DFT results

crystal & symmetry & case & theory & remark & result \\
\hline
LiTaO3 & Pnma & F on O's site, site 4c at 0.39 0.25 0.69 & r²SCAN with HSE06 band edges & further charges may be stable & E(+1/0) - E_VBM 4.02 eV; donor ionization energy (+1/0) 0.22 eV \\
(114)-oriented CdMgS₂ surface & P-4m2 & outermost layer CdMgS2, subsurface CdMgS2 & DFT-r2SCAN & - & isotropic surface stress f (tensile positive) 0.0 N/m \\
InCuTe₂ & I-42d & In_Cu defect, under the most favorable growth conditions for the defect & r²SCAN+rVV10 with HSE06 band edges & further charges may be stable & E_form (EF at midgap) 1.07 eV \\
(100)-oriented Pd₄LaSr surface & F-43m & outermost layer half a plane of La, subsurface 2 Pd & DFT-r2SCAN & - & work function φ 2.87 eV \\
Zr₂La₂O₇ & Fd-3m & Al_Zr defect & DFT-HSE06 & - & E(+3/+2) - E_VBM 1.31 eV; E_CBM - E(+3/+2) 4.30 eV \\
(11-1)-oriented PbAg₂O₂ surface & C2/c & outermost layer half a plane of Ag, subsurface PbO & DFT-r2SCAN & - & outward shift δz of outer Ag atoms with respect to mid-slab -0.05 Å \\
K2NiF4-type SnBa₂O₄ & - & K_Ba defect & r²SCAN with HSE06 band edges & further charges may be stable & ZPL of the conduction-band-to-defect transition (initial charge state 0) 3.49 eV; lattice relaxation energy for electron capture by the 0 charge state 0.88 eV; mean phonon energy ħω for electron capture at q = 0 45 meV; Huang–Rhys factor (lower bound) for electron capture in the 0 charge state 19.8; classical barrier for nonradiative electron capture in the 0 charge state 1.92 eV; emission maximum assuming radiative electron capture by a center of charge 0 2.61 eV \\
(100)-oriented CuGdAs₂ surface & P4/nmm & outermost layer CuGdAs2, subsurface CuGdAs2 & DFT-r2SCAN & - & work function φ 3.93 eV \\
(10-11)-oriented Y₄Se₂S surface & R-3m & outermost layer Y, subsurface Se and Y & r²SCAN+rVV10 & - & work function φ 3.01 eV \\
L12 InPt₃ & Pm-3m & In_Pt–Pt_In double antisite, charge: 0 & DFT-r2SCAN & - & E_f (close antisite pair) 1.33 eV \\
(10-13)-oriented InGeS₃ surface & P-31m & outermost layer S, subsurface S, Ge (out of GeS), S (out of GeS), In, S and S & r²SCAN+rVV10 & - & isotropic surface stress f (tensile positive) 0.2 N/m \\
Ir₂CaP₂ & P3₂21 & O_P defect & DFT-HSE06 & - & acceptor ionization energy (0/−1) 0.00 eV; E_CBM - E(0/−1) 0.72 eV \\